DFT results

CaAg2GeF8 (Cmmm, no. 65), neutral point defect V_F (3-fold site), 24-atom cell; DFT (r2SCAN); average outward breathing displacement of the defect's nearest neighbours: -0.392 angstrom; largest host-atom relaxation distance: 0.677 angstrom
Zn6S3Se2Te (P3m1), neutral O interstitial, 36-atom cell, from the pure elements; SevenNet-0+D3(BJ) (machine-learned potential); formation energy: -0.65 eV
Cs2HfF4Cl2 (C2/m); DFT (r2SCAN); calculated width of the largest electronic gap close to EF: 6.378 eV; calculated ε(lowest unoccupied) − ε(highest occupied): 6.378 eV
Li5CuO4 (C2/m, no. 12), neutral point defect Li_Cu, 40-atom cell, from the pure elements; SevenNet-0 (machine-learned potential); formation energy: 0.13 eV